DFT results

compound & space group & system & expt. & theory & remark & theoretical band-gap energy [eV] \\
\hline
trigonal WMo3Se2Te6 & P3m1, #156 & +3% (0001) biaxial strain & - & rev-vdW-DF2 & - & 0.17 \\
tetragonal Ag2MnGeS4 & I-42m, #121 & - & - & PBE & not the ground state & 0.45 \\
cubic copper(I) selenide & Pn-3m, #224 & pressurized to 3 GPa & Cu2Se (phase not stated) at ambient pressure: band gap = 1.4 eV (300 K, indirect) & PBEsol+D3 & - & 1.62 \\
monoclinic ordered Ge1.5Si1.5N4 & C2, #5 & +3% [010]/[001] shear strain & - & LDA & - & 3.06 \\
hexagonal ordered Sc0.625Al0.375N & P-6m2, #187 & - & - & WC & - & 1.23 \\
NiAs-type iron selenide & - & - & - & SCAN & - & 0.00 \\
trigonal CaAl2Si2 & P-3m1, #164 & - & band gap = 0 eV (CaAl2Si2 type, a metal, no gap) & LDA & - & 0.00 \\
trigonal ordered Sb2Se0.75Te0.25 & P3m1, #156 & -2.4% (0001) biaxial strain & - & PBEsol & - & 0.00 \\
rhombohedral ordered In0.4Ga0.6As & R3m, #160 & - & In0.4Ga0.6As (alloy, F-43m): band gap = 0.9 eV (polycrystal, direct, n-type, extrapolated to 0 K, optical absorption) & r²SCAN0 & - & 1.45 \\
SnTe & - & sheet & - & HSE06@PBE & - & 0.90 \\
orthorhombic Li4ZrS3O & Cmc21, #36 & - & - & RPBE & - & 2.63 \\
TiPtSiGe & Pmc21 & +4.5% biaxial strain in the (001) plane & - & r2SCAN & - & 0.00 \\